Computed values

Crystal, Symmetry, System, Theory, Result
LiFeSi3O8, P-1, -, r²SCAN+U, largest atomic moment 3.81 μB; magnetisation 0.00 T; lead of parallel spins over the best other order -1 meV per magnetic atom
Cu8Zn7Mo12O48, P1, neutral O vacancy, r2SCAN, change of the net moment by a vacancy -2.02 μB
Ag3Cu3P2S8, P1, Mo on Ag's site, "the study of a defect (r²SCAN, against HSE06's band edges)", "defect's formation energy in mid-gap, under the growth that favours it 3.90 eV"
YInS3, Pnma, -, r2SCAN, calculated band gap 2.13 eV
TlGa32Al15O72, P3, -, HSE06, calculated band gap with spin-orbit coupling 4.88 eV
HgNi3O6, C2/m, -, r2SCAN, shear modulus 33 GPa; Young's modulus 88 GPa
HoNiGa2(170) slab, Cmcm, without spin polarization, r2SCAN, surface energy 1.47 J/m²
ZnBe2Se3, Cc, arsenic atom occupying a selenium lattice site (AsSe), "the study of a defect (r²SCAN, against HSE06's band edges, with one trapped carrier's self-interaction removed)", "defect's formation energy in mid-gap, under the growth that favours it 0.31 eV"